First-principles data

formula; symmetry; case; theory; remark; result
Hg3Be3Se4Te2; P3m1; -; PET-MAD-S 1.6 (machine-learned potential); -; "polycrystalline shear modulus in the Voigt-Reuss-Hill approximation 21.66 GPa; modulus of elasticity (Hill average) 56.93 GPa; elastic stiffness constant C11 71.60 GPa; elastic stiffness constant C12 33.20 GPa; elastic stiffness constant C13 36.21 GPa; elastic stiffness constant C33 117.8 GPa"
TiSiO4; I-4; -; MACE-MPA-0 (machine-learned potential); without LO-TO splitting; highest optical phonon frequency at Γ 964 1/cm
body-centered cubic V; -; -1.5% [111] uniaxial strain; TASK; doubtful: the average over energy may be far from the value at the Fermi level itself, and can even change the other way; DOS near EF (about ±0.2 eV) 1.592 states/eV per atom
TaPd2; Cmcm; -; MACE-MPA-0 (machine-learned potential); doubtful; θD from the mean sound velocity 300.5 K